Simulation summary

Calculations on the first transition state for cleavage of the B–N bond in the SiBN cluster model B(OH)2-NHSiH3 by HF2⁻ in aqueous solution (3 further explicit waters, etchant at 1 mol/L, associative path; at this point: B-F forms and H transfer) with B3LYP-D4/C-PCM yield a B-N distance (bond to the leaving group) of 1.451 Å, a magnitude of the imaginary frequency of 244 cm-1, a B-F distance (forming bond) of 1.986 Å and an angle between the forming bond and the bond to the leaving group of 102 degrees.
With ωB97X-D3(BJ), we obtain for the gas-phase ligand exchange BCl3 + Al(N(CH3)2)3 → BCl2N(CH3)2 + Al(N(CH3)2)2Cl a B-N distance (new bond in the first product) of 1.39 Å, a B-N Mayer bond order (new bond in the first product) of 1.48, a Hirshfeld charge on the B in the first product of 0.16 e, a Al-Cl distance (new bond in the second product) of 2.10 Å, a Al-Cl Mayer bond order (new bond in the second product) of 1.13 and a Hirshfeld charge on the Al in the second product of 0.57 e.
With PBE0-D3(BJ), we obtain for gaseous B(NEtMe)3 a B-N distance (centre to ligand) of 1.437 Å, an intrinsic atomic orbital charge on the central B of 0.35 e and a Bader charge on the central B of 2.24 e.
Calculations on the third transition state in the aqueous cleavage of the B-N bond of B(OH)2-NHSiH3 (a cluster model of SiBN) by water (3 further explicit waters, in pure water, associative path; at this point: B-N breaks) with B3LYP-D4/C-PCM yield a B-N distance (bond to the leaving group) of 2.120 Å and a magnitude of the imaginary frequency of 255 cm-1.
With B3LYP-D4/C-PCM, we obtain for the third transition state in the aqueous cleavage of the B-N bond of B(OH)2-NHBH2 (a cluster model of boron nitride) by HF2⁻ (3 further explicit waters, etchant at 1 mol/L, associative path; at this point: B-N breaks) a B-N distance (bond to the leaving group) of 1.876 Å and a magnitude of the imaginary frequency of 196 cm-1.
With ωB97X-D3(BJ), we obtain for gaseous B(NH2)2⁻ (singlet, anion of: diamidoboron) a B-N distance (center to ligand) of 1.446 Å and a N-B-N angle of 112 degrees.
Calculations on the second intermediate in the aqueous cleavage of the B-N bond of B(OH)2-NHSiH3 (a cluster model of SiBN) by acid hydrolysis with H3O⁺ (3 further explicit waters, etchant at 1 mol/L, associative path; at this point: adduct) with B3LYP-D4/C-PCM yield a B-N distance (bond to the leaving group) of 1.654 Å.
With ωB97X-D3(BJ), we obtain for gaseous B(NH3) (name: ammineboron) (remark: the neutral has a lower form) a B-N distance of 1.723 Å.
Calculations on gaseous B(NMe2)2⁻ (singlet, anion of: bis(dimethylamido)boron) with ωB97X-D3(BJ) (remark: the ion is at best metastable) yield a B-N distance (center to ligand) of 1.470 Å and a N-B-N angle of 113 degrees.
Calculations on an intermediate of the gas-phase ligand exchange Ti(N(CH3)2)3Cp + BH3 → TiH(N(CH3)2)2Cp + BH2N(CH3)2 (singlet, with both the old and the new bonds) with ωB97X-D3(BJ) yield a B-N distance (bond that the reaction forms) of 1.55 Å and a B-N Mayer bond order (bond that the reaction forms) of 0.72.